DFT results

crystal; space group; system; functional; remark; result
Fe6 Ge1 Si1; P4/mmm; -; TM; -; net magnetization 1.3 μB per atom
hexagonal zirconium monoxide; -; substitutional H impurity at the O site, substituted fraction x = 1/18; HSE06 hybrid DFT; -; substitution energy E_sub 5.8 eV
Li4 S1 Se1 (101); P4/mmm; d_slab = 13.4 Å; DFT (PBEsol); -; specific surface energy 0.3 J/m^2
Bi1 Y1 Zr1; P4/nmm; -; MACE-MPA-0 (machine-learned potential); -; lowest zone-centre optic mode frequency (negative when imaginary) 58.65 cm⁻¹
Br2 Cl4 Cs2 S1; I4/mmm; -; DFT (PBEsol); -; calculated VBM–CBM gap 1.8 eV
Nb4 Ru1; P-1; neutral H interstitial, 35-atom supercell; r2SCAN meta-GGA; -; largest displacement magnitude among host-lattice atoms 0.067 Å
TaAu5; P4/mmm; -; HSE06 hybrid DFT; -; calculated VBM–CBM gap 0.0 eV
La3SnO2; I4/mmm; neutral La vacancy (4-fold site), 30-atom cell; r2SCAN meta-GGA; -; "average outward displacement of the defect's nearest neighbors 0.245 Å; largest displacement magnitude among host-lattice atoms 0.317 Å"
Fe3 Mn1 Ni2 (110); P4mm; d_slab = 8.0 Å; BEEF-vdW; -; net magnetization 2.2 μB per atom
Au1 Bi1 Mg2 Pd4 (11-20); R-3m; d_slab = 6.8 Å; HSE12s; -; vacuum work function 4.5 eV
Al2 C1 In1; P63/mmc; -; DFT (PBEsol); without LO-TO splitting; highest phonon wavenumber at q = 0 (without LO–TO splitting) 567 cm⁻¹
In3GaSe3S; -; neutral Se vacancy (site 3 of 3) in a sheet, 32-atom cell; r2SCAN meta-GGA; doubtful; ionisation energy 5.8 eV
Ba1 Hf4 S8; R-3m; substitutional O impurity at the S site (site 2 of 2), substituted fraction x = 1/16; vdW-DF-cx; doubtful: it includes the strain energy of another functional's geometry; substitution energy E_sub -2.2 eV
Cu3 Fr1 S2; P-3m1; substitutional Ag impurity at the Cu site, substituted fraction x = 1/18; r2SCAN meta-GGA; -; "calculated largest gap near EF 1.829 eV; calculated energy gap between occupied and unoccupied states 1.829 eV"
stannite Ag2CdGeSe4 (100); I-42m; d_slab = 8.8 Å; HSE06 hybrid DFT; -; calculated smallest valence-to-conduction band gap at the same k-point 1.386 eV
V6IrAu; Pm-3; neutral Au-on-V antisite, 32-atom cell; MS0; -; near-Fermi-level density of states (DOS, window half-width ≈ 0.4 eV) 0.947 states/eV per atom
Pd7BiAs2; Fmmm; Au substituting for Pd (4-fold site), 1 in 21; DFT (PBEsol); -; near-Fermi-level density of states (DOS, window half-width ≈ 0.4 eV) 0.473 states/eV per atom
stannite copper cadmium tin sulfide; -; substitutional Ti impurity at the Cd site, substituted fraction x = 1/4; BEEF-vdW; -; calculated energy gap between occupied and unoccupied states 0.000 eV
Mg4 Ni1 Rh1 (110); P4/mmm; d_slab = 4.4 Å; HSEsol; -; near-Fermi-level density of states (DOS, window half-width ≈ 0.2 eV) 0.449 states/eV per atom
Mn4 Nb1 Zr1 (10-10); P-3m1; d_slab = 4.2 Å; r2SCAN meta-GGA; -; specific surface energy 2.0 J/m^2
La2CoGe2; C2/m; -; r2SCAN meta-GGA; -; mean atomic volume 23 A^3/atom
Ba5CaMg4; P4/mmm; (101) surface, 8.4 Å film; r2SCAN+SOC; -; vacuum work function 2.5 eV
ScSiSe3; -; sheet; HISS; -; "calculated largest gap near EF 2.642 eV; calculated energy gap between occupied and unoccupied states 2.642 eV"
Hf1 Rh4 Si1 Zn2; P4/mmm; substitutional Ge impurity at the Si site, substituted fraction x = 1/4; HSE06 hybrid DFT; -; substitution energy E_sub 0.6 eV
FeNi5; Pmmm; -; DFT (PBEsol); -; lowest zone-centre optic mode frequency (negative when imaginary) 109.8 cm⁻¹
Na6 P4 W1; P63mc; -; r2SCAN meta-GGA; -; "calculated largest gap near EF 1.516 eV; calculated energy gap between occupied and unoccupied states 1.516 eV"
Ba1 O6 Ru2 Sr1; Imm2; -; OFR2; -; net magnetization 0.4 μB per atom
Ag1 Bi3 Si2; Cc; -; PET-OMAD-S (machine-learned potential); -; bulk modulus 43 GPa
WPd2Ag; P4/mmm; (110) surface, 3.9 Å film; r2SCAN meta-GGA; -; "mean NN distance 2.645 Å; z_max − z_min of the slab's atomic positions 1.998 Å; minimum nearest-neighbour distance 2.552 Å"
Cr1 Ge1 O4 (110); I41md; d_slab = 4.4 Å; DFT (PBEsol); -; specific surface energy 1.1 J/m^2
Fe8In; C2/m; -; r2SCAN meta-GGA; -; "near-Fermi-level density of states (DOS, window half-width ≈ 0.4 eV) 0.691 states/eV per atom; electron spin polarization in an energy window around EF -53.81 %; maximum spin magnetic moment on a single atom 2.880 μB"
C8 Mo1 Si7; I-4m2; substitutional B impurity at the Si site (site 1 of 2), substituted fraction x = 1/14; r2SCAN+D3(BJ)-ATM; -; substitution energy E_sub 1.0 eV